Q: What does HSE06 ΔSCF on r²SCAN+rVV10 geometries give for a surface Ga atom (bonded to 5 O; 1.8 Å below the adsorbate-free surface's top heavy atom) beside reacted WF6 (split into F5W (on Ga and O) and F (on Ga)) on adsorbate-free β-Ga$_2$O$_3$(010) (adsorbed at an areal density of 0.73/nm²) (remark: its lab check passed, but had no case like this; the surface is metastable, as it has a lower form; other products may be lower)?
A: The gallium 2p3/2 core-electron binding energy shift (ΔCEBE) from the same level in the substrate is 0.42 eV.

Q: What does PBEsol ΔSCF on r²SCAN+rVV10 geometries give for a surface Ga atom (bonded to 3 N, and to N of the adsorbate; level with the adsorbate-free surface's top heavy atom; Ga-N 1.87 to 1.96 Å, Ga-adsorbate N 2.01 Å) beside intact adsorbed Ti(NMe2)4 on clean GaN(10$\bar{1}$0) slab (adsorbed at an areal density of 1.01/nm²) (remark: its lab check passed, but had no case like this; partly dissociated, with a bond stretched by over 18%)?
A: The gallium 2p3/2 core-electron binding energy shift (ΔCEBE) from the same level in the substrate is -0.09 eV.